sapphire (aluminium oxide), Fe$_{\mathrm{Al}}$, charge +2, spin 3/2, about C3 symmetry, nucleus: O with 1 Fe at 1.80 Å and 3 Al at 1.93 to 2.13 Å, 1.8 Å from the atom with the most spin, mean of 3 alike by r2SCAN on HSE06 geometries => e²qQ/h for ¹⁷O -5.04 MHz, local spin population from Voronoi analysis 0.130 electrons
rutile titania, Fe$_{\mathrm{Ti}}$, charge +2, spin 2, about Cs symmetry, nucleus: O with 3 Ti at 1.94 to 1.98 Å, 4.14 Å from the atom with the most spin, mean of 2 alike by r2SCAN on HSE06 geometries => e²qQ/h for ¹⁷O 1.27 MHz, local spin population from Voronoi analysis 0.024 electrons
monoclinic IGZO (InGaZnO$_4$) (space group P2/m), Pt$_{\mathrm{Ga}}$, Ga and Zn ordered in rows, charge 0, spin 1/2, about Cs symmetry, nucleus: O with 2 Ga at 1.88 to 2.15 Å and 2 Zn at 1.99 Å, 3.61 Å from the atom with the most spin by DD-PBE0 on HSE06 geometries (remark: the sign means little, as η is near 1) => e²qQ/h for ¹⁷O -2.54 MHz
α-quartz silicon dioxide (space group P3$_2$21), F$_{\mathrm{O}}$–F$_{\mathrm{O}}$ center, charge -1, spin 1/2, about C1 symmetry, nucleus: O with 2 Si at 1.59 to 1.68 Å, 3.71 Å from the atom with the most spin by r2SCAN on HSE06 geometries (remark: this charge is never the stable one) => e²qQ/h for ¹⁷O -4.50 MHz, local spin population from Voronoi analysis 0.058 electrons
tetragonal hafnium orthosilicate (HfSiO$_4$) (space group I4$_1$/amd), P$_{\mathrm{Si}}$, charge -2, spin 1/2, about C1 symmetry, nucleus: O with 1 P at 1.80 Å and 2 Hf at 2.03 to 2.08 Å, 1.8 Å from the atom with the most spin by PBEsol on HSE06 geometries (remark: this charge is never the stable one; the sign means little, as η is near 1) => e²qQ/h for ¹⁷O -2.78 MHz
monoclinic hafnium dioxide (space group P2$_1$/c), Fe$_{\mathrm{Hf}}$, charge 0, spin 2, about C1 symmetry, nucleus: O with 1 Fe at 1.89 Å and 2 Hf at 2.08 to 2.09 Å, 1.89 Å from the atom with the most spin by r2SCAN on HSE06 geometries (remark: the ground state is unsure) => e²qQ/h for ¹⁷O -5.40 MHz, local spin population from Voronoi analysis 0.013 electrons
monoclinic ZrO2 (space group P21/c), interstitial Zr, charge +3, spin 1/2, about C1 symmetry, nucleus: O with 3 Zr at 2.01 to 2.10 Å, 4.0 Å from the atom with the most spin by r2SCAN on HSE06 geometries => e²qQ/h for ¹⁷O -0.94 MHz, local spin population from Voronoi analysis 0.019 electrons
monoclinic ordered Hf$_{0.5}$Zr$_{0.5}$O$_2$ (space group Pc), O$_{\mathrm{i}}$–O$_{\mathrm{i}}$ center, polar orthorhombic phase, Hf and Zr in alternate (001) planes, charge -1, spin 1/2, about C1 symmetry, nucleus: O with 1 O at 1.43 Å, 1 Hf at 2.09 Å and 2 Zr at 2.14 to 2.82 Å, part of the defect, 2.75 Å from the atom with the most spin by r2SCAN on HSE06 geometries (remark: this charge is never the stable one) => e²qQ/h for ¹⁷O -18.5 MHz, local spin population from Voronoi analysis -0.001 electrons
MgO (space group Fm-3m), P on O's site, charge +1, spin 1, about D3d symmetry, nucleus: O with 6 Mg at 2.09 to 2.12 Å, 3.04 Å from the atom with the most spin, mean of 6 alike by r2SCAN on HSE06 geometries => e²qQ/h for ¹⁷O -0.74 MHz, local spin population from Voronoi analysis 0.018 electrons
monoclinic gallia, N$_{\mathrm{O}}$–H$_{\mathrm{i}}$ center, charge +1, spin 1/2, on the O site with 3 Ga at a mean 1.87 Å, about C1 symmetry, nucleus: O with 3 Ga at 1.84 to 1.96 Å, 2.68 Å from the atom with the most spin by r2SCAN on HSE06 geometries (remark: this charge is never the stable one) => e²qQ/h for ¹⁷O 5.39 MHz, local spin population from Voronoi analysis 0.061 electrons
zinc(II) oxide (ZnO), V$_{\mathrm{O}}$–V$_{\mathrm{Zn}}$ center, charge +2, spin 1, about Cs symmetry, nucleus: O with 3 Zn at 2.00 to 2.01 Å, with the most spin, mean of 2 alike by r2SCAN on HSE06 geometries => e²qQ/h for ¹⁷O -6.88 MHz, local spin population from Voronoi analysis 0.568 electrons
quartz-type germanium oxide, V$_{\mathrm{O}}$–V$_{\mathrm{O}}$ center, charge -1, spin 1/2, about C2 symmetry, nucleus: O with 2 Ge at 1.71 to 1.83 Å, 1.83 Å from the atom with the most spin, mean of 2 alike by r2SCAN on HSE06 geometries => e²qQ/h for ¹⁷O -7.27 MHz, local spin population from Voronoi analysis 0.019 electrons
bixbyite In2O3 (space group Ia-3), Si on In's site next to interstitial O, charge +2, spin 1/2, on the In site with 6 O at a mean 2.19 Å, about C1 symmetry, nucleus: O with 1 Si at 1.77 Å and 2 In at 2.21 to 2.25 Å, 2.36 Å from the atom with the most spin by HSE (remark: the sign means little, as η is near 1) => e²qQ/h for ¹⁷O -3.26 MHz, η 0.97